Calculated properties

* dissociation of Al(N(CH$_{3}$)$_{2}$)F* into AlF* and N(CH$_{3}$)$_{2}$* on Al/Ru-terminated RuAl(110): rev-vdW-DF2 stretched Al-N bond length in the TS geometry (bond breaking) 2.25 Å, magnitude of the imaginary vibrational wavenumber at the saddle point, slab kept rigid 105 cm^-1, transition-state net Bader charge of the adsorbate 0.35 e, ZPE correction to E$_{a}$,fwd -0.05 eV